Formula	Space group	Case	Theory	Remark	ω$_{max}$(Γ) [1/cm]
AgIrS$_2$	R$\bar{3}$m	-	GGA-PBEsol	without LO-TO splitting	424
La6Te4SO	C2/m	at 4 GPa	r²SCAN	without LO-TO splitting	283
ScGe$_2$	Cmcm	biaxially strained by +1% in the (001) plane	PET-OMat-S (machine-learned potential)	without LO-TO splitting	257
Rh$_2$CuAl	Fm$\bar{3}$m	-	MACE-MPA-0 (machine-learned potential)	without LO-TO splitting	268
LaPdAs	P63/mmc	-	SevenNet-l3i5 (machine-learned potential)	without LO-TO splitting	159
MoNi	Pmma	constrained to the MoIr lattice	HSE	without LO-TO splitting	178
Sc$_3$HfZr$_2$Ni$_6$	C2/m	(001)-plane biaxial strain: +2%, cell clamped out of plane	PET-MAD-S 1.6 (machine-learned potential)	without LO-TO splitting	218
ZnGa$_2$STe$_2$Se	P1	(100)-plane biaxial strain: +1.6%, cell clamped out of plane	GGA-PBEsol	without LO-TO splitting	304
Mg$_2$C$_3$	C2/m	+3.6% uniaxial deformation along [001], cell otherwise fixed	r²SCAN	without LO-TO splitting	1697
Mn$_2$FePb	F$\bar{4}$3m	-	r²SCAN	not the ground state; doubtful; without LO-TO splitting	137
In$_5$Sn	Cmmm	-	GGA-PBEsol	without LO-TO splitting	115
WSe3	Im-3	-3% biaxial strain in the (001) plane	MACE-MPA-0 (machine-learned potential)	without LO-TO splitting	250